Simulation summary

ZrMo2Si3C6 (P3m1, no. 156); M06-SX; calculated band-gap energy 0.0 eV
CuMgAlSe3 (Cm, no. 8); SG4; G_Hill 19.73 GPa; VRH-averaged elastic modulus E 53.57 GPa; VRH Poisson's ratio 0.358; longitudinal sound velocity v_l (polycrystalline) 4.564 km/s; transverse wave speed c_T in a polycrystalline solid 2.148 km/s
CsTaCl3 (P63/mmc); DFT-r2SCAN (remark: doubtful: a missing or small moment may come from starting with too little spin, or none); calculated band-gap energy 0.0 eV
Zr2CoNiSi2 (C2/m, no. 12), +1.5% axial strain along [100] at fixed cross-section; PET-OMat-S (machine-learned potential); strain energy per atom 2.953 meV/atom; uniaxial stress (+ tensile, − compressive) 4.163 GPa